Calculated properties

compound & space group & case & functional & remark & result \\
\hline
a-SiO$_{2}$ with a surface OH coverage of 4.1 per nm² & - & reaction O-H* + Ru(tmm)(CO)3 → O-Ru(CO)3(tmm·H)* (Ru(tmm)(CO)3 = tricarbonyl(trimethylenemethane)ruthenium) at a full inhibitor layer of trimethoxy(propyl)silane (bound by Si(nPr)(OMe)3 + H* → SiC5H13O2* + CH4O; 2.8 per nm²), less one molecule per cell,, at a gas pressure of 10 Pa, in a 1.45 nm² simulation cell & transition-state theory on ωB97M-V//r²SCAN+rVV10 & not checked against measurements; an unconfirmed saddle; one patch of a glass that a learned potential made; the product can fall back, so it assumes a further step that takes 1 s; the slab has a lower form; with estimated vibrations & log10 of the net rate per site in s⁻¹, ignoring competing reactions (150 °C) -10.4; log10 of the net rate per site in s⁻¹, ignoring competing reactions (250 °C) -10.3; log10 of the net rate per site in s⁻¹, ignoring competing reactions (350 °C) -11.0 \\
V_O with 2 added H near the a-Al$_{2}$O$_{3}$/a-InGaZnO$_{4}$ interface & - & z = 5.1 Å into amorphous Al$_{2}$O$_{3}$, with z = 0 at interface 2 & r2SCAN & one site in one model; shallow levels aren't counted; the passivant doesn't stay bonded at the defect; includes a wider rearrangement of the stack & stable charge across the gap of amorphous InGaZnO4 4 e \\
near-interfacial V_O in an amorphous ZrO$_{2}$/SiO$_{2}$ bilayer, both layers amorphous & - & 0.3 Å into the amorphous ZrO2 from interface 1, total charge 0, reaction: the O vacancy + H2 → 2 H on its cations & RPBE & one path at one site in one model; the H2 is bound to the site; may include a change elsewhere in the stack; not checked against measurements & reverse barrier 1.13 eV \\
amorphous WO$_{3}$ with 4.1 OH/nm² (model of the native oxide on W) & - & reaction [C4H10O3P]* + Ru(tmm)(CO)3 → [C4H10O3P]Ru(tmm)(CO)2* + CO (Ru(tmm)(CO)3 = tricarbonyl(trimethylenemethane)ruthenium) at a full inhibitor layer of butylphosphonic acid (bound by BuPO3H2 + OH* → PC4H10O3* + H2O; 1.4 per nm²), supercell area of 1.46 nm² & HSE06-D3(BJ)//r²SCAN+rVV10 & not checked against measurements; from a constrained structure, not a true saddle; its electronic state is in doubt; may be too low, as electrons probably enter the slab's coarsely sampled conduction band; one patch of a glass that a learned potential made & transition-state energy (relative to the separated reactants) 1.68 eV; activation barrier (from the adsorbed state) 2.51 eV \\
HF adsorbed on bare C54-TiSi2(001) & - & coverage 0.64 per nm², intact & rev-vdW-DF2 & not checked against measurements; the thin slab distorts; the surface is metastable, as it has a lower form & adsorption energy (negative if bound) -0.64 eV \\
isolated Na atom on suspended defect-free single-layer h-BN, strained 2% biaxially in tension & - & - & RPBE on r²SCAN+rVV10 geometries & the same calculation in r2SCAN+rVV10 missed its lab check & binding energy (at its deepest site, against the free atom, positive if bound) -0.02 eV; energy relative to the free atom (at the transition state for passing through) 9.10 eV \\
reaction [Cu(HO$_{2}$)(H$_{2}$O)$_{4}$]⁺ + HO$_{2}$⁻ ⇌ [Cu(HO$_{2}$)$_{2}$(H$_{2}$O)$_{3}$] + H$_{2}$O in water & - & ligand, in any protonation state: peroxide & r²SCAN-D4/SMD//B3LYP-D4 with 12 explicit outer waters & the same calculation in ωB97M-V/SMD missed its lab check; the method's mean absolute error on like measurements is 1.9 log units & log10 of the binding constant at 25 °C 4.3 \\
the gas-phase reaction Ta(NMe2)5 + H2O → Ta(NMe2)4(OH) + HNMe2 & - & - & transition-state theory on ωB97M-V//PBE0-D3(BJ) & not checked against measurements; the reactants first form a complex; the barrier from the reactants' complex may be much higher & log10 of the rate per molecule in s⁻¹ under 100 Pa of the co-reactant (200 °C) 2.7; log10 of the rate per molecule in s⁻¹ under 100 Pa of the co-reactant (300 °C) 2.5; log10 of the rate per molecule in s⁻¹ under 100 Pa of the co-reactant (400 °C) 2.4 \\
reaction CH3C(CH2)C(CH2)(CH3)O* → dmbd* + O* on Ru(0001) & - & dmbd: 2,3-dimethylbutadiene & harmonic transition-state theory on RPBE//rev-vdW-DF2 & - & log10 of the forward rate constant in s⁻¹ (200 °C) 7.9; log10 of the forward rate constant in s⁻¹ (300 °C) 8.8; log10 of the forward rate constant in s⁻¹ (400 °C) 9.5; log10 of the backward rate constant in s⁻¹ (300 °C, per site at unit coverages) -2.0 \\
Ge:N (Fd-3m, [N] = 8.1×10²⁰ cm⁻³, 1.85% of Ge sites) & - & periodic dopants in charge state q = 0, undoped lattice parameters from r2SCAN, w/o SOC, CB edge taken as E$_{c}$(L) & TASK on r²SCAN geometries & not checked against measurements; one dopant per cell can't show mixed charge states & number of free carriers per dopant in the host's bands 0.00 \\
amorphous In-Ga-Zn oxide (In:Ga:Zn = 1:3:2) & - & O atom (bonded to 1 In, 1 Ga and 1 Zn; 3.84 Å from the defect) at interstitial H (charge -1; as H on metal; nearest metals In at 1.8 Å, Zn at 2.2 Å, Zn at 2.9 Å, Zn at 2.9 Å and Ga at 3.1 Å) & LAK on r²SCAN geometries & such values missed their lab check; a learned potential made the glass; usually not the lowest form at this charge; includes a lasting rearrangement of the glass & quadrupole coupling C_Q of ¹⁷O 3.95 MHz \\
exit-channel complex of the gas-phase MoO$_{2}$Cl$_{2}$ + AlH$_{3}$ → MoH(O)$_{2}$Cl + AlH$_{2}$Cl ligand exchange & - & in the singlet electronic state & ωB97X-D3(BJ) & - & Al-Cl distance (bond that the reaction forms) 2.34 Å; Al-Cl Mayer bond order (bond that the reaction forms) 0.52 \\
tetragonal lead titanate & P4mm & Na in an interstitial position & r²SCAN with HSE06 band edges + a hydrogenic model with r²SCAN's band mass & a lower state may be missing; the host's gap is unsure & transition level above valence band (+1/0) 3.04 eV; transition level below conduction band (+1/0) 0.01 eV \\
B/P co-doped amorphous silica (3 B and 2 P per 14 Si, Si$_{28}$B$_{6}$P$_{4}$O$_{75}$ supercell) & - & reaction B-O + HF → B-F + H-O of one molecule with one B-O bond, local geometry of one site picked for a low-energy final state: 1.35 Å bond from the attacked B (3 O ligands) to the leaving O (bound to 1 B and 1 Si, 134° apart) & r²SCAN+rVV10 & this method missed its lab check on reaction energies; the glass is a bond-switching model; the attacked bond doesn't fully break & reaction energy (from the free gas and the empty glass, negative if favourable) -1.16 eV \\
aqueous oxidation of the Si-Si bond of Si(OSiH3)(SiH3)2-SiH3 (a cluster model of silicon under its native oxide) by HO2⁻ & - & +3 explicit H₂O, c(etchant) = 1 mol/L, stepwise oxidation, alternative to the most favorable path found & ωB97M-V/SMD//B3LYP-D4 & this method missed its lab check & Gibbs energy barrier at 25 °C (largest rise from the reactants or any minimum reached first) 29.4 kJ/mol \\
amorphous Si$_{3}$N$_{4}$ with surface densities of 4.3 NH$_{2}$ and 4.3 NH per nm² & - & HfI4 adsorbed on a full inhibitor layer of acetylacetone (enol) (bound by Hacac + NH2* → C5H7O2* + NH3; 3.4 per nm²), less one molecule per cell,, at a gas pressure of 10 Pa, in a 1.16 nm² simulation cell & transition-state theory on ωB97M-V//r²SCAN+rVV10 & not checked against measurements; one patch of a glass that a learned potential made; the slab has a lower form; with estimated vibrations & log10 of the equilibrium fractional coverage by the intact molecule, ignoring reactions (250 °C) 0.0 \\
Al$_{3}$Sc (scandium trialuminide) & Pm-3m & W substituting for Al at the (111) antiphase boundary, fault vector 1/2[1-10] & r²SCAN (VASP) & - & Bader charge of W (on the site nearest the fault plane) -2.3 e; shortest W-Al distance (on the site nearest the fault plane) 2.772 Å; displacement of W off its site (on the site nearest the fault plane) 0.06 Å; Bader charge of W (far from the fault) -2.1 e; shortest W-Al distance (far from the fault) 2.790 Å; displacement of W off its site (far from the fault) 0.00 Å \\
the gas-phase dissociative electron attachment e⁻ + Ta(NtBu)F2 → TaF2 + NtBu⁻ & - & - & r²SCAN-D4//ωB97X-D3(BJ) & not checked against measurements; a ground state's spin is unsure & thermochemical threshold energy at 0 K 5.59 eV \\
reaction Ru(acac)3(g) + SiCl4(g) + 25/2 H2(g) → RuSi(s) + 15/2 C2H4(g) + 4 HCl(g) + 6 H2O(g) & - & acac: acetylacetonate & r²SCAN+rVV10//rev-vdW-DF2 & this method missed its lab check, putting depositions too far uphill & electronic reaction energy 2.52 eV; reaction free energy with each gas at 1 bar (200 °C) -0.01 eV; reaction free energy with each gas at 1 bar (300 °C) -0.80 eV; reaction free energy with each gas at 1 bar (400 °C) -1.53 eV \\
diamond cubic Si & Fd-3m & interstitial Re, charge -1, spin 1, about Td symmetry, nucleus: Si with 4 Si at 2.36 Å, 6.08 Å from the atom with the most spin, mean of 24 alike & PBEsol on HSE06 geometries & sensitive to the k-mesh & net spin on the atom (in its Voronoi cell) 0.007 electrons \\
gas-phase DEA pathway of FeH(CO)$_{3}$ with FeH(CO)$_{2}$⁻ as the ionic fragment and CO as the neutral fragment & - & - & PBE0-D3(BJ)//ωB97X-D3(BJ) & not checked against measurements; the double hybrid and the other functionals disagree & thermochemical threshold energy at 0 K -0.08 eV \\
CdTe (cadmium telluride) & F-43m & (110) APB, after in-plane rigid-body translation from the ideal configuration & r2SCAN & - & expansion normal to the fault 0.142 Å \\
H on the bare amorphous HfO$_{2}$ surface & - & surface coverage 0.84 /nm² & r²SCAN+rVV10 & not checked against measurements; one small patch, and a learned potential made the glass & adsorption energy (negative if bound) -1.89 eV; adsorption energy (against half a free H2 molecule) 0.44 eV \\
AlN (aluminum nitride) & P6$_{3}$mc & wurtzite-type, sheared along [0001] on (10-10) with the remaining stresses relaxed to zero & r2SCAN & not checked against measurements; approximate; only a few wavevectors were tested & true stress at the first instability (an elastic one) 29.3 GPa; engineering shear strain at the first instability 27.3 % \\